Simulation summary

When the reaction Ru(tmm)* → Ru(CH2C(CH)CH2)* + H* on Ru(0001) precovered with 11.8 O per nm² (1.02 nm² cell, tmm: trimethylenemethane) is calculated with rev-vdW-DF2 (remark: this method missed its lab check on clean surfaces' barriers; the layer rearranges into a higher form than its reference, and a lower one may exist), the energy barrier for the surface reaction from the adsorbed initial state is 1.67 eV and the reverse activation energy relative to the separately adsorbed products is 0.68 eV. When the reaction Rh(acac)(CO)2* → Rh(CH3C(O)CHC(CH2)O)(CO)2* + H* on Rh(111) precovered with 10.2 H per nm² (1.57 nm² cell, acac: acetylacetonate) is calculated with RPBE//rev-vdW-DF2, the energy barrier for the surface reaction from the adsorbed initial state is 0.70 eV, the energy of the activated complex relative to the reactant in the gas phase is 0.30 eV and the transition-state energy relative to that on the clean surface, both referenced to the gas phase is 0.55 eV. When the reaction MoCp(CO)2(NO)* → MoCp(CO)2* + NO* on Mo(110) precovered with 11.4 H per nm² (simulation cell of 1.75 nm² in the surface plane) is calculated with rev-vdW-DF2 (remark: this method missed its lab check on clean surfaces' barriers; an adsorbed state may be short-lived; only an estimate, as no saddle converged), the energy barrier for the surface reaction from the adsorbed initial state is 0.65 eV. We ran r2SCAN+rVV10//rev-vdW-DF2 on the loss of one H atom from adsorbed C2H6 to the Ir(111) surface, leaving C2H5* and H* (remark: the same calculation in rev-vdW-DF2 missed its lab check) and found that its energy barrier for the surface reaction from the adsorbed initial state is 0.45 eV and its energy of the activated complex relative to the reactant in the gas phase is 0.09 eV.